## ScGaAl2O6 (space group P-3m1), +1.5% uniaxial strain along [0001]
PBE0 results
calculated smallest direct gap: 5.917 eV

## Fe2Te3O12 (space group P21/c)
HSE results
remark: not the ground state
formation energy: -0.95 eV per atom

## AlScGe2O7 (space group C2)
MS1 results
remark: doubtful: it includes the strain energy of another functional's geometry
formation energy: -2.52 eV per atom

## As4Te3S3 (space group Cm), +1.2% biaxial strain in the (001) plane
rev-vdW-DF2 results
volume: 25.4 Å³ per atom

## CuZrP2 (space group P4/nmm)
SCAN results
remark: doubtful: it includes the strain energy of another functional's geometry
formation energy: -0.85 eV per atom

## Bi6In2N (space group Fm-3m)
LDA (VWN) results
remark: doubtful
density of states within about 0.2 eV of the Fermi level: 0.599 states/eV per atom

## Hf5FeZn4 (space group P4/mmm)
mBEEF results
magnetic moment: 0.04 μB per atom

## FePt2Pd6 (space group C2/m), +4.5% shear strain between [001] and [010]
AM05 results
density of states within about 0.2 eV of the Fermi level: 1.109 states/eV per atom
spin polarisation near the Fermi level: -8.62 %
largest spin moment on one atom: 3.261 μB